Simulation summary

r²SCAN predicts that the (10-1) surface of Ta2Nb3Te4 [C2/m] has a surface energy γ of 0.32 J/m2. r²SCAN gives Sc2B3C [Fmmm] a V/N of 9.5 Å3/atom. HSEsol gives La3Mg4Cd4Hf2Ta3O24 [P1] a formation energy of -2.85 eV/atom. r²SCAN predicts that La4N2S3 [Pnnm] has an ε_elec from r2SCAN of 6.33. r²SCAN predicts that the Pt3Ti2Ta2O12 (100) surface [Pn-3] has a work function Φ of 6.07 eV. r²SCAN gives Sc2NiSi6 [Cmmm] a formation energy of -0.48 eV/atom. r²SCAN predicts that Mo5As2P4 [R3m] has a V/N of 15.6 Å3/atom. r²SCAN predicts that Ti2Co2SnSb [P-4m2] has a V/N of 17.0 Å3/atom. r²SCAN predicts that BaTa10Ru8 [P4/mmm] has a formation energy of -0.22 eV/atom. r²SCAN predicts that CuZnScO3 [R3m] has a bulk elastic modulus of 150 GPa. r²SCAN gives HfSn2 [Fddd] a formation energy of -0.17 eV/atom. r²SCAN gives Mn2FeH6 [Fm-3m] a ρ of 4.65 g/cm³, an E_hull (compound itself excluded from the hull) of -82 meV per atom and an atomisation energy per atom of 2.90 eV/atom. r2SCAN+rVV10 gives the (100) surface of PbSn3O8 [P2/m] a surface energy γ of 1.40 J/m2. r²SCAN gives Bi7O8(SO4)3 [P1] (remark: with spin-orbit coupling) an E_hull (compound itself excluded from the hull) of 31 meV per atom. GGA-PBEsol gives BaCuGe [P6_3/mmc] a formation energy of -0.36 eV/atom. r²SCAN predicts that the Mn2Co3Al (100) surface [Cmmm] has a surface energy γ of 2.42 J/m2. r²SCAN predicts that the CaRh3Ge2 (011) surface [Imma] has a surface energy γ of 1.66 J/m2. r2SCAN+U gives Cr7IrTa8O32 [P1] a V/N of 10.9 Å3/atom. r2SCAN+rVV10 predicts that the Cu interstitial (Cu_i) in K8Hg2In5VTe16 [I-4m2] has an interstitial copper binding energy of 0.04 eV, a volume change on inserting one Cu atom of 11.0 Å³ and a change in the cell's net magnetic moment due to a single copper interstitial of 1 μ_B. r²SCAN gives a neutral Cd vacancy (VCd) in Cs2Cd2O3 [P2_1/m] a total magnetic moment change ΔM upon vacancy formation of 1.99 μ_B. r2SCAN+rVV10 gives the Tl2ThTe3 (001) surface [C2/m] (same facet, different termination) (remark: may be polar) a surface energy γ of 0.62 J/m2. r²SCAN predicts that Pt3In3Sn4 [Im-3m] has a formation energy of -0.40 eV/atom. r²SCAN gives Zr2NbSi2 [C2/m] a G-modulus of 84 GPa and an elastic modulus of 210 GPa. PBE0 gives Lu3Bi2O5Cl5 [P2_1/m] a net magnetization of 0.00 μ_B/atom.